Simulation summary

| formula | symmetry | system | method | remark | result |
|---|---|---|---|---|---|
| BeAg₂SnTe₄ | I4̄2m | - | WC | - | mean density of states in a window of roughly ±0.2 eV centred on E_F 0.199 states/eV per atom |
| Ca3MgCu2 | P4/mmm | +0.5% biaxial strain in the (100) plane | HSE06 | - | mean density of states in a window of roughly ±0.2 eV centred on E_F 0.675 states/eV per atom |
| LaIn₂Al | P4/mmm | - | rVV10 | - | mean density of states in a window of roughly ±0.2 eV centred on E_F 0.533 states/eV per atom |
| Ti₄IrAg | P4/mmm | - | PBEsol+SOC | - | mean density of states in a window of roughly ±0.2 eV centred on E_F 0.549 states/eV per atom |
| Rb₂NaCdF₆ | Fm3̄m | - | r²SCAN | doubtful: the average over energy may be far from the value at the Fermi level itself, and can even change the other way | mean density of states in a window of roughly ±0.2 eV centred on E_F 0.839 states/eV per atom |
| TiAl₂Si | I4̄m2 | - | OFR2 | - | mean density of states in a window of roughly ±0.2 eV centred on E_F 0.223 states/eV per atom; average electron speed at the Fermi level 2.885 10⁵ m/s |
| Y₂Zr₂Ag | I4/mmm | - | r2SCAN+SOC | - | mean density of states in a window of roughly ±0.2 eV centred on E_F 1.204 states/eV per atom |
| RuPtRhAl₃ | Amm2 | - | PBEsol | - | mean density of states in a window of roughly ±0.2 eV centred on E_F 0.391 states/eV per atom; Voigt–Reuss–Hill shear modulus 89.99 GPa; Young's modulus (Voigt–Reuss–Hill average) 231.4 GPa; orientationally averaged unscreened plasma frequency 3.444 eV; direction-averaged ρλ 18.79 10⁻¹⁶ Ω m²; polycrystalline Poisson's ratio ν (Hill average) 0.286 |
| Hf₂CS | R3̄m | - | r2SCAN+SOC | - | mean density of states in a window of roughly ±0.2 eV centred on E_F 0.287 states/eV per atom; average electron speed at the Fermi level 4.087 10⁵ m/s; E − E(P63/mmc) 88.01 meV atom⁻¹ |
| antiperovskite Gd₃AlC | - | (001)-plane biaxial strain: -3.6% | r²SCAN | - | mean density of states in a window of roughly ±0.2 eV centred on E_F 0.431 states/eV per atom; spin polarization near the Fermi level -17.90 %; largest atomic spin magnetic moment 7.035 μ_B; strain energy E_s 36.66 meV atom⁻¹; mean in-plane stress (negative in compression) -7.263 GPa |
| SrTi₂Ir₃ | P4/mmm | - | LDA | - | mean density of states in a window of roughly ±0.2 eV centred on E_F 0.608 states/eV per atom |
| Ga3SbNAs3 | Amm2 | on the lattice of Ga3AlNAs3 | HSE06 | - | mean density of states in a window of roughly ±0.2 eV centred on E_F 0.277 states/eV per atom |
| CoGa₂Al₆ | P6̄2m | - | HSE06 | - | mean density of states in a window of roughly ±0.2 eV centred on E_F 0.207 states/eV per atom |
| Hf₂MoCu | P4/mmm | in the Hf₂MoPt lattice | rev-vdW-DF2 | - | mean density of states in a window of roughly ±0.2 eV centred on E_F 0.894 states/eV per atom; average electron speed at the Fermi level 3.906 10⁵ m/s |
| GdIr₂Ga₂ | I4/mmm | uniaxially strained by +1% along [001] | HSE06 | - | mean density of states in a window of roughly ±0.2 eV centred on E_F 0.391 states/eV per atom; spin polarization near the Fermi level -10.75 %; largest atomic spin magnetic moment 7.147 μ_B; strain energy E_s 0.883 meV atom⁻¹; applied uniaxial stress (σ > 0 for tension) 1.553 GPa |
| Zr₂GaN | R3m | - | LAK | - | mean density of states in a window of roughly ±0.2 eV centred on E_F 0.367 states/eV per atom; average electron speed at the Fermi level 4.969 10⁵ m/s |
| rock-salt gallium(II) telluride | Fm3̄m | (001)-plane biaxial strain: +2.25% | HSE06 | - | mean density of states in a window of roughly ±0.2 eV centred on E_F 0.416 states/eV per atom; average electron speed at the Fermi level 10.34 10⁵ m/s; strain energy E_s 1.331 meV atom⁻¹; mean in-plane stress (negative in compression) 1.084 GPa |
| Sr2GaSi | Amm2 | - | HSEsol | - | mean density of states in a window of roughly ±0.2 eV centred on E_F 0.299 states/eV per atom; average electron speed at the Fermi level 4.407 10⁵ m/s |
| CaAg₂In | Fm3̄m | - | LDA+SOC | - | mean density of states in a window of roughly ±0.2 eV centred on E_F 0.436 states/eV per atom; average electron speed at the Fermi level 7.954 10⁵ m/s |
| La₂AuAg₃ | Pmm2 | at 1 GPa | OFR2 | - | mean density of states in a window of roughly ±0.2 eV centred on E_F 0.821 states/eV per atom |
| TiTaNi | Fmmm | - | PBEsol | - | mean density of states in a window of roughly ±0.2 eV centred on E_F 1.046 states/eV per atom; Voigt–Reuss–Hill shear modulus 54.99 GPa; Young's modulus (Voigt–Reuss–Hill average) 150.6 GPa; orientationally averaged unscreened plasma frequency 3.436 eV; direction-averaged ρλ 11.55 10⁻¹⁶ Ω m²; polycrystalline Poisson's ratio ν (Hill average) 0.369 |
| CdPb₂As₂ | R3̄m | - | HSE06 | - | mean density of states in a window of roughly ±0.2 eV centred on E_F 0.235 states/eV per atom |
| Ti₂Ag₃ | C2/m | - | PBEsol+SOC | - | mean density of states in a window of roughly ±0.2 eV centred on E_F 1.019 states/eV per atom; largest atomic spin magnetic moment 0.866 μ_B; largest absolute orbital contribution to an atom's magnetic moment 0.007 μ_B |
| ordered In₀.₅Ga₀.₅S | I4/mcm | - | PBEsol+D3 | - | mean density of states in a window of roughly ±0.2 eV centred on E_F 0.081 states/eV per atom |
| TaPd | P4/mmm | - | WC | - | mean density of states in a window of roughly ±0.2 eV centred on E_F 0.759 states/eV per atom; average electron speed at the Fermi level 5.319 10⁵ m/s; orientationally averaged unscreened plasma frequency 6.451 eV; free-carrier plasma energy in the ab plane 6.470 eV; intraband plasma frequency ω_p (E ∥ c) 6.412 eV; direction-averaged ρλ 7.394 10⁻¹⁶ Ω m² |
| BaMg2Au2 | I4/mmm | - | AM05 | - | mean density of states in a window of roughly ±0.2 eV centred on E_F 0.482 states/eV per atom |
| HfWZr₂C₄ | Pmmm | - | HSE06 | - | mean density of states in a window of roughly ±0.2 eV centred on E_F 0.256 states/eV per atom |
| Ta3Zr2CN4 | P3m1 | - | HSE06 | - | mean density of states in a window of roughly ±0.2 eV centred on E_F 0.416 states/eV per atom |
| Pt3Pd | I4/mmm | +3% biaxial strain in the (001) plane | rMS-RPBEl | - | mean density of states in a window of roughly ±0.2 eV centred on E_F 1.618 states/eV per atom; average electron speed at the Fermi level 3.101 10⁵ m/s; mean in-plane stress (negative in compression) 4.464 GPa |
| HfNb2Au | P4/mmm | - | r²SCAN | - | mean density of states in a window of roughly ±0.2 eV centred on E_F 0.745 states/eV per atom |
| Ta₃Mo₂ | R3̄m | - | r²SCAN | - | mean density of states in a window of roughly ±0.2 eV centred on E_F 0.728 states/eV per atom |
| In₃Ge | I4/mmm | - | optB88-vdW | doubtful | mean density of states in a window of roughly ±0.2 eV centred on E_F 0.487 states/eV per atom |